Computed values

* Mn3Ge (I4/mmm), neutral germanium vacancy defect, 32-atom cell, Mn-rich: r²SCAN defect formation energy 1.86 eV
* AlGeTe3, neutral tellurium vacancy defect in a sheet, 40-atom cell, from the pure elements: r²SCAN+D3(BJ) (remark: doubtful: it includes the strain energy of another functional's geometry) defect formation energy 1.08 eV